Calculated properties

## GaRbP(010) surface in C2/m, no. 12, 4.0 Å film
DFT-PBEsol results
ionization potential: 2.2 eV